Calculated properties

At the SevenNet-0 (machine-learned potential) level, B$_6$P$_3$AsSb$_2$ (space group #6) shows an enthalpy of formation of -0.02 eV atom⁻¹. At the PBE+U level, Li2Mn3BiO8 (space group R-3m) shows an enthalpy of formation of -1.91 eV atom⁻¹. According to LDA, Al$_2$B$_2$N$_3$P (space group #25) (remark: doubtful: it includes the strain energy of another functional's geometry) has an enthalpy of formation of -0.58 eV atom⁻¹. According to TPSS, Ba$_2$LaTaO$_6$ (space group #12) (remark: doubtful: it includes the strain energy of another functional's geometry) has an enthalpy of formation of -3.12 eV atom⁻¹. At the PBE+U level, GdMnCu4Pb (space group Pnma) shows an enthalpy of formation of -0.04 eV atom⁻¹. At the MACE-MPA-0 (machine-learned potential) level, RePtNiGa (space group F-43m) (remark: not the ground state) shows an enthalpy of formation of 0.13 eV atom⁻¹. According to PBE, Sc2AlN3 (space group P-3m1) has an enthalpy of formation of -1.62 eV atom⁻¹. At the SevenNet-l3i5 (machine-learned potential) level, RuIrNiAl (space group #160) shows an enthalpy of formation of -0.23 eV atom⁻¹. According to PBEsol, LuSi$_2$TaO$_8$ (space group #119) (remark: doubtful: it includes the strain energy of another functional's geometry) has an enthalpy of formation of -3.06 eV atom⁻¹. At the PW91 level, Mg2CdCaSe4 (space group Cm) (remark: doubtful: it includes the strain energy of another functional's geometry) shows an enthalpy of formation of -1.23 eV atom⁻¹. According to PBEsol, Cu$_2$GaAlO$_4$ (space group #164) has an enthalpy of formation of -1.72 eV atom⁻¹. According to PBEsol, ZrSi$_6$C$_5$Ge$_2$ (space group #160) has an enthalpy of formation of 0.11 eV atom⁻¹.